DFT results

| Formula | Symmetry | Case | Theory | Remark | Result | experimental value |
|---|---|---|---|---|---|---|
| Cs1 H1 Hf20 Te8 | Pm, #6 | - | r²SCAN+rVV10 | - | ΔE_f -0.5 eV per atom | - |
| Ni3 Si1 Zn2 | P4/mmm, #123 | (103) face, spin polarization neglected | DFT (r2SCAN) | - | work function 4.9 eV | - |
| Fe6 Sb3 Sn1 | P6₃/m, #176 | - | DFT (r2SCAN) | - | volume 18 Å3/atom | - |
| Li6 Se8 Si3 Te2 Zn1 | C2, #5 | - | the study of doping limits (r²SCAN+rVV10, against HSE06's band edges) | - | VBM-referenced Fermi energy at the hole-doping limit 1.01 eV; n-type doping limit below the CBM 1.47 eV; lower of the n-type and p-type doping limits 1.01 eV | - |
| ordered Mg₀.₅Cd₀.₂₅Zn₀.₂₅Se | I4̄2m, #121 | - | r²SCAN+rVV10 | - | ΔE_f -1.1 eV per atom | - |
| NaLi2SF | I4/mcm | - | r²SCAN+rVV10 | - | bulk modulus B_0 49 GPa | - |
| Sr2NiNbO6 | I4/m | - | r²SCAN+U | the crystal is unstable | reaction energy for O₂ evolution 0.96 eV per molecule | - |
| B1 C1 N1 | Pm, #6 | - | r²SCAN+rVV10 | - | ΔE_f -0.8 eV per atom | - |
| Zn8Sc3Ti10Ta3O40 | Pm | - | DFT (r2SCAN) | - | volume 12 Å3/atom | - |
| Cu5Sn4 | Pmm2 | slab: large | DFT (r2SCAN) | - | ΔE_H* (r2SCAN) 0.08 eV | - |
| NiTiO₃ (nickel titanate) | C2/m, #12 | - | DFT (r2SCAN) | - | crystallographic density D_x 4.61 g cm⁻³; energy relative to competing phases 90 meV per atom; atomisation energy per atom 5.96 eV per atom | NiTiO3 (hexagonal, R-3): density = 5 g/cm³ (298 K) |
| Ba1 Ge1 P2 | I4̄2d, #122 | - | HSE06+D3 | - | ΔE_f -0.7 eV per atom | - |
| O5 Re1 Sb1 | I4̄, #82 | - | DFT (r2SCAN) | - | volume 19 Å3/atom | - |
| SnV2I6 | P-31m | - | hybrid DFT (HSE06) | - | calculated band-gap energy 2.7 eV | - |
| B6 Fe23 | Cmmm, #65 | (010) face | RPBE | - | RPBE molecular adsorption energy of N₂ -0.22 eV | - |
| Li2 Rh3 Sn1 | P3̄m1, #164 | (0001) face | r²SCAN+rVV10 | - | work function 3.8 eV | - |
| Ni2Rh2Ga3Sn2 | P4/nmm | (001) surface, no spin | DFT (r2SCAN) | - | surface formation energy 0.3 J m⁻² | - |
| Rb3NdSb2O6 | P-3m1 | - | DFT (r2SCAN) | - | rigidity modulus 25 GPa; modulus of elasticity 62 GPa | - |
| ordered RhIn₀.₅Ga₀.₅ | P4/mmm, #123 | (102) face | DFT (r2SCAN) | - | work function 4.8 eV | - |
| H5 Zr3 | C2/m, #12 | (100) face | DFT (r2SCAN) | - | work function 3.8 eV | - |
| In7 Li3 P8 | I4̄m2, #119 | - | r²SCAN+rVV10 | - | ΔE_f -0.4 eV per atom | - |
| N1 O3 Ta1 Ti3 | Amm2, #38 | (010) face | DFT (r2SCAN) | - | work function 3.9 eV | - |
| N11 Tb6 Zr6 | R3̄m, #166 | oxygen dissolved at low concentration | DFT (r2SCAN) | - | heat of solution of oxygen on the nitrogen sublattice -6.61 eV; ΔH_sol(O on N site) at saturation 0.19 eV; volume change per O atom substituting for N -1.7 Å3 | - |
| CoNi24Bi15S16 | Pm | - | r²SCAN+rVV10 | - | ΔE_f -0.3 eV per atom | - |